compound, space group, case, theory, remark, result
CrMnB₈, "P2/m, #10", -, PBE, -, average DOS within approximately ±0.2 eV of the Fermi level 0.177 states/eV per atom; spin polarization near the Fermi level 32.10 %; largest single-site spin moment (m_max) 0.647 μ_B
PdPtNi₂, "P4mm, #99", -, vdW-DF, -, average DOS within approximately ±0.2 eV of the Fermi level 1.407 states/eV per atom; mean Fermi velocity ⟨v_F⟩ 2.645 10⁵ m/s; spin polarization near the Fermi level -59.08 %; largest single-site spin moment (m_max) 0.743 μ_B
NbPF, Cmmm, -, r²SCAN, -, average DOS within approximately ±0.2 eV of the Fermi level 0.404 states/eV per atom
ordered Zr₀.₂₅Ti₀.₇₅Si, "Pm, #6", at 4 GPa, LDA, -, average DOS within approximately ±0.2 eV of the Fermi level 0.291 states/eV per atom
ZrTaSi4, F222, on the lattice of TiTaSi4, PBE, -, average DOS within approximately ±0.2 eV of the Fermi level 0.193 states/eV per atom
PtCuAl₂, "P2/m, #10", -3% biaxial strain in the (001) plane, LDA, -, average DOS within approximately ±0.2 eV of the Fermi level 0.356 states/eV per atom; mean Fermi velocity ⟨v_F⟩ 6.875 10⁵ m/s; total energy per atom referenced to zero strain 25.93 meV per atom; half-trace of the in-plane stress tensor (compression negative) -10.67 GPa
WNi, "P4/mmm, #123", -1.6% biaxial strain in the (001) plane, rSCAN, -, average DOS within approximately ±0.2 eV of the Fermi level 0.907 states/eV per atom; mean Fermi velocity ⟨v_F⟩ 4.422 10⁵ m/s; total energy per atom referenced to zero strain 7.122 meV per atom; half-trace of the in-plane stress tensor (compression negative) -5.482 GPa
ScTi₃O₄, "Cmmm, #65", -, revPBE, -, average DOS within approximately ±0.2 eV of the Fermi level 0.537 states/eV per atom
PbSiBi₂, "R3m, #160", -, LDA, -, average DOS within approximately ±0.2 eV of the Fermi level 0.421 states/eV per atom
TiNbN₂, "P-6m2, #187", at 2 GPa, PBEsol, -, average DOS within approximately ±0.2 eV of the Fermi level 0.448 states/eV per atom; mean Fermi velocity ⟨v_F⟩ 3.787 10⁵ m/s
SrFe2PbO6, P4/mmm, at 2 GPa, LDA, -, average DOS within approximately ±0.2 eV of the Fermi level 0.336 states/eV per atom; spin polarization near the Fermi level -8.72 %; largest single-site spin moment (m_max) 2.478 μ_B
Cr₂PI, "Pmn2₁, #31", -, WC, -, average DOS within approximately ±0.2 eV of the Fermi level 0.661 states/eV per atom; largest single-site spin moment (m_max) 2.862 μ_B
AuGaSSe, "Cm, #8", +1% biaxial strain in the (001) plane, PBE+D3(BJ), doubtful, average DOS within approximately ±0.2 eV of the Fermi level 0.233 states/eV per atom
Ti₂NbVSi₄, "Pmmm, #47", -1.5% biaxial strain in the (001) plane, r²SCAN, -, average DOS within approximately ±0.2 eV of the Fermi level 0.551 states/eV per atom
Cr₃MnSi₄, "R3, #146", -0.8% biaxial strain in the (0001) plane, PBE, -, average DOS within approximately ±0.2 eV of the Fermi level 0.916 states/eV per atom; spin polarization near the Fermi level 10.46 %
ordered Ga₀.₅In₀.₅Sb, "C2/m, #12", -, r²SCAN, -, average DOS within approximately ±0.2 eV of the Fermi level 0.363 states/eV per atom; mean Fermi velocity ⟨v_F⟩ 10.61 10⁵ m/s